Calculated properties

We ran HSE06 on r2SCAN geometries on an O atom (bonded to 3 In and 1 Ga; 3.48 Å from the defect) at interstitial H (charge -1; as a hydroxyl; nearest metals In at 2.5 Å, In at 2.5 Å, In at 2.6 Å, In at 2.8 Å and Ga at 3.0 Å) in indium gallium oxide (amorphous, 1 In per 1 Ga) (remark: such values missed their lab check; a learned potential made the glass; metals trap two of the electrons, and in HSE06 such forms are almost never as stable as charge +1; includes a lasting rearrangement of the glass) and found that its quadrupole coupling C_Q of ¹⁷O is 1.82 MHz.